First-principles data

Ta2BaO6 (C2/m, no. 12) by r2SCAN+D3(BJ)-ATM → calculated energy band gap 4.51 eV; vs measured: Ta2BaO6 (orthorhombic): band gap 4.1 eV
Ga2BP3 (Cmc21, no. 36), -0.75% uniaxial strain along [010] by r²SCAN → calculated minimum direct band gap 1.837 eV
Ba2Br5 (Ibam, no. 72), -2.25% biaxial strain in the (001) plane by GGA-PBEsol → DOS near E_F (about ±0.4 eV) 0.228 states/eV per atom, strain energy 6.184 meV atom⁻¹, average in-plane normal stress (+ tensile, − compressive) -1.473 GPa
Al4S2Te3Se (P1, no. 1) by SCAN+rVV10 → volume per atom 27.6 Å3/atom
WOI4 (I4/m, no. 87) by vdW-DF-cx → ΔH_f -1.19 eV per atom
Lu3As2S (P-3m1) by revTPSS (remark: doubtful: the cell may not be fully relaxed) → ΔH_f -1.76 eV per atom
tetragonal YC2 (I4/mmm, no. 139) by HISS (remark: without LO-TO splitting) → ω_max(Γ) 1779 1/cm
Cu2Sb-type MnAlGe (P4/nmm), +2% biaxial strain in the (110) plane by r²SCAN → min. optical phonon freq. at Γ (imag. as negative) 116.7 1/cm
CuAuZr2 (P4/mmm, no. 123) by HSE → calculated energy band gap 0.00 eV
wurtzite MgTe (P63mc, no. 186) by PET-OMAD-S (machine-learned potential) (remark: without LO-TO splitting) → ω_max(Γ) 259 1/cm
Pt2TaS3TeSe2 (Cm, no. 8) by rVV10 → incompressibility 42 GPa
Mg5SSeTe3 (R3m) by SCAN → calculated energy band gap 2.22 eV
RhMoZrHf (F-43m, no. 216) by PET-OMat-S (machine-learned potential) → volume per atom 17.8 Å3/atom
MnTa4 (P-1, no. 2) by GGA-PBEsol → volume per atom 16.2 Å3/atom
ZrSi2C3 (Imm2, no. 44) by r²SCAN → calculated minimum direct band gap 0.604 eV
LaCaAsS (R3m, no. 160) by GGA-PBEsol → ΔH_f -1.79 eV per atom
SnCsFBr2 (P21/m, no. 11) by GGA-PBEsol → ⟨ε_∞⟩ 4.080, zero-frequency electronic refractive index (directional average) 2.020
In2CdGeN4 (I-42m, no. 121) by HISS+SOC → calculated energy band gap 1.87 eV
Sn2CuCo (P-3m1, no. 164) by PET-OMat-S (machine-learned potential) (remark: without LO-TO splitting) → ω_max(Γ) 229 1/cm
HfBaN2 (P4/nmm, no. 129) by GGA-PBEsol → volume per atom 17.5 Å3/atom
Hf6N2O (P-31m, no. 162), at 2.5 GPa by GGA-PBEsol → DOS near E_F (about ±0.2 eV) 0.667 states/eV per atom
ordered Sn2.5Si0.5Pb2 (R3m, no. 160) by HSE → DOS near E_F (about ±0.2 eV) 0.140 states/eV per atom
Ta3Sb2 (R-3m, no. 166) by M06-SX → DOS near E_F (about ±0.2 eV) 0.332 states/eV per atom
ZnK2SiTe4 (I-42m, no. 121) by N12 (remark: doubtful) → total (electronic + ionic) dielectric constant 10.5
HfSn2SiO6 (R3, no. 146), -3% biaxial strain in the (0001) plane by sX-LDA → calculated minimum direct band gap 3.719 eV, strain energy 26.28 meV atom⁻¹, average in-plane normal stress (+ tensile, − compressive) -9.590 GPa
Na6OTe2 (P-3m1, no. 164) by r2SCAN+D4 (remark: without LO-TO splitting) → ω_max(Γ) 379 1/cm
Ba4PBiO (I4mm, no. 107) by vdW-DF-cx → min. optical phonon freq. at Γ (imag. as negative) 33.18 1/cm
ScFrO2 (P63/mmc, no. 194) by HSE → m_e* 0.37 mₑ
NbPt2 (I4/mmm) by DFT-LDA → ΔH_f -0.65 eV per atom
HfWGaC (P-3m1) by revTPSS (remark: doubtful: it includes the strain energy of another functional's geometry) → ΔH_f -0.45 eV per atom
Hf2ZrSSe5 (P3m1, no. 156), -0.5% uniaxial strain along [11-20] by r2SCAN+rVV10 → average lateral strain 0.095 %
Hf2ZrTe5Se (Cm) by r2SCAN+D3(BJ)-ATM → ΔH_f -1.10 eV per atom